{"formula": "In3AsS3", "sg": "Cm", "case": "at 600 K", "xc": "r2SCAN+rVV10", "lattice thermal conductivity along the a axis [W m⁻¹ K⁻¹]": 0.91, "κ_lat (b axis) [W m⁻¹ K⁻¹]": 1.4, "κ_L along c [W m⁻¹ K⁻¹]": 0.71}
{"formula": "AlCs2O10P3", "sg": "P2_1/c", "case": "at 600 K", "xc": "DFT (r2SCAN)", "κ_L [W m⁻¹ K⁻¹]": 0.65, "lattice thermal conductivity κ_pure of isotopically pure material [W m⁻¹ K⁻¹]": 0.65, "lattice thermal conductivity at a grain size of 100 nm [W m⁻¹ K⁻¹]": 0.64, "lattice heat diffusivity [mm²/s]": 0.30, "C_V [MJ/(m³ K)]": 2.18, "heat-capacity-weighted anharmonic linewidth-to-frequency ratio in percent": 7.6}
{"formula": "Ge2HfO7Sr", "sg": "C2", "case": "at 600 K", "xc": "DFT (r2SCAN)", "κ_L [W m⁻¹ K⁻¹]": 1.8, "lattice thermal conductivity κ_pure of isotopically pure material [W m⁻¹ K⁻¹]": 1.8, "lattice thermal conductivity at a grain size of 100 nm [W m⁻¹ K⁻¹]": 1.6, "lattice heat diffusivity [mm²/s]": 0.65, "C_V [MJ/(m³ K)]": 2.74, "heat-capacity-weighted anharmonic linewidth-to-frequency ratio in percent": 6.0}
{"formula": "Fe2NiO12P3", "sg": "R-3c", "case": "at 300 K", "xc": "r2SCAN+U", "remark": "metallic, and in good metals electrons carry most of the heat; the lattice part leaves out scattering by electrons, so may be too high", "lattice thermal conductivity along the a axis [W m⁻¹ K⁻¹]": 2.3, "κ_lat (b axis) [W m⁻¹ K⁻¹]": 2.3, "κ_L along c [W m⁻¹ K⁻¹]": 2.4}
{"formula": "BaGeMg3N4", "sg": "Cm", "case": "at 600 K", "xc": "DFT (r2SCAN)", "κ_L [W m⁻¹ K⁻¹]": 3.4, "lattice thermal conductivity κ_pure of isotopically pure material [W m⁻¹ K⁻¹]": 3.4, "lattice thermal conductivity at a grain size of 100 nm [W m⁻¹ K⁻¹]": 2.7, "lattice heat diffusivity [mm²/s]": 1.2, "C_V [MJ/(m³ K)]": 2.81, "heat-capacity-weighted anharmonic linewidth-to-frequency ratio in percent": 3.2}
{"formula": "IrAsTe", "sg": "P213", "case": "at 300 K", "xc": "DFT (r2SCAN)", "κ_L [W m⁻¹ K⁻¹]": 20, "lattice thermal conductivity κ_pure of isotopically pure material [W m⁻¹ K⁻¹]": 21, "lattice thermal conductivity at a grain size of 100 nm [W m⁻¹ K⁻¹]": 9.4, "lattice heat diffusivity [mm²/s]": 10, "C_V [MJ/(m³ K)]": 1.95, "heat-capacity-weighted anharmonic linewidth-to-frequency ratio in percent": 0.21}
{"formula": "In3RbS5", "sg": "P2/m", "case": "at 300 K", "xc": "r2SCAN+rVV10", "lattice thermal conductivity along the a axis [W m⁻¹ K⁻¹]": 0.52, "κ_lat (b axis) [W m⁻¹ K⁻¹]": 1.6, "κ_L along c [W m⁻¹ K⁻¹]": 0.46}
{"formula": "Ag3NO3Se", "sg": "R3c", "case": "at 300 K", "xc": "DFT (r2SCAN)", "κ_L [W m⁻¹ K⁻¹]": 0.86, "lattice thermal conductivity κ_pure of isotopically pure material [W m⁻¹ K⁻¹]": 0.86, "lattice thermal conductivity at a grain size of 100 nm [W m⁻¹ K⁻¹]": 0.80, "lattice heat diffusivity [mm²/s]": 0.38, "C_V [MJ/(m³ K)]": 2.25, "heat-capacity-weighted anharmonic linewidth-to-frequency ratio in percent": 4.8}
{"formula": "BaHo2O5Pd", "sg": "P4/mbm", "case": "at 300 K", "xc": "DFT (r2SCAN)", "lattice thermal conductivity along the a axis [W m⁻¹ K⁻¹]": 2.8, "κ_lat (b axis) [W m⁻¹ K⁻¹]": 2.8, "κ_L along c [W m⁻¹ K⁻¹]": 3.8}
{"formula": "BaGe4N7Y", "sg": "P6_3mc", "case": "at 300 K", "xc": "DFT (r2SCAN)", "lattice thermal conductivity along the a axis [W m⁻¹ K⁻¹]": 6.8, "κ_lat (b axis) [W m⁻¹ K⁻¹]": 6.8, "κ_L along c [W m⁻¹ K⁻¹]": 7.7}
{"formula": "ordered In0.25Ga0.75Se", "sg": "P6_3mc", "case": "at 300 K", "xc": "r2SCAN+rVV10", "κ_L [W m⁻¹ K⁻¹]": 11, "lattice thermal conductivity κ_pure of isotopically pure material [W m⁻¹ K⁻¹]": 12, "lattice thermal conductivity at a grain size of 100 nm [W m⁻¹ K⁻¹]": 6.1, "lattice heat diffusivity [mm²/s]": 7.3, "C_V [MJ/(m³ K)]": 1.53, "heat-capacity-weighted anharmonic linewidth-to-frequency ratio in percent": 0.77}
{"formula": "Zn2Al2S5", "sg": "P21", "case": "at 300 K", "xc": "DFT (r2SCAN)", "lattice thermal conductivity along the a axis [W m⁻¹ K⁻¹]": 8.5, "κ_lat (b axis) [W m⁻¹ K⁻¹]": 10, "κ_L along c [W m⁻¹ K⁻¹]": 7.7}
{"formula": "F4NiSn", "sg": "P-1", "case": "at 300 K", "xc": "r2SCAN+U", "lattice thermal conductivity along the a axis [W m⁻¹ K⁻¹]": 1.5, "κ_lat (b axis) [W m⁻¹ K⁻¹]": 1.5, "κ_L along c [W m⁻¹ K⁻¹]": 1.3}
{"formula": "Br3Ir", "sg": "C2/m", "case": "at 300 K", "xc": "r2SCAN+rVV10", "κ_L [W m⁻¹ K⁻¹]": 6.5, "lattice thermal conductivity κ_pure of isotopically pure material [W m⁻¹ K⁻¹]": 6.6, "lattice thermal conductivity at a grain size of 100 nm [W m⁻¹ K⁻¹]": 3.8, "lattice heat diffusivity [mm²/s]": 4.3, "C_V [MJ/(m³ K)]": 1.51, "heat-capacity-weighted anharmonic linewidth-to-frequency ratio in percent": 0.69}
{"formula": "P2Se", "sg": "P2_1/m", "case": "at 600 K", "xc": "r2SCAN+rVV10", "κ_L [W m⁻¹ K⁻¹]": 4.3, "lattice thermal conductivity κ_pure of isotopically pure material [W m⁻¹ K⁻¹]": 4.4, "lattice thermal conductivity at a grain size of 100 nm [W m⁻¹ K⁻¹]": 3.3, "lattice heat diffusivity [mm²/s]": 2.3, "C_V [MJ/(m³ K)]": 1.88, "heat-capacity-weighted anharmonic linewidth-to-frequency ratio in percent": 2.0}
{"formula": "GaO4V", "sg": "C2/m", "case": "at 300 K", "xc": "DFT (r2SCAN)", "κ_L [W m⁻¹ K⁻¹]": 5.2, "lattice thermal conductivity κ_pure of isotopically pure material [W m⁻¹ K⁻¹]": 5.2, "lattice thermal conductivity at a grain size of 100 nm [W m⁻¹ K⁻¹]": 3.7, "lattice heat diffusivity [mm²/s]": 2.0, "C_V [MJ/(m³ K)]": 2.67, "heat-capacity-weighted anharmonic linewidth-to-frequency ratio in percent": 4.3}